Calculated properties

crystal & case & theory & remark & result \\
\hline
adsorbed Hf(NH3)Cl2 on Hf/N-terminated HfN(100) & - & optB88-vdW//rev-vdW-DF2 & the same calculation in rev-vdW-DF2 missed its lab check; the program warned about an electronic state & formation energy (against Hf(s), HCl(g), NH3(g) and H2(g)) -5.60 eV \\
Si4O5N2/Si(001) interface with a nearby oxygen vacancy & 0.6 Å into the amorphous Si4O5N2 from interface 1, at a site bonded to 2 Si, Fermi level at the VBM of Si, against O2 molecules & HSE06 & one site in one model; not checked against measurements & formation energy (charge +2) 6.44 eV; formation energy (charge +1) 6.35 eV; formation energy (charge 0) 5.72 eV; formation energy (charge -1) 7.34 eV; formation energy (charge -2) 9.28 eV \\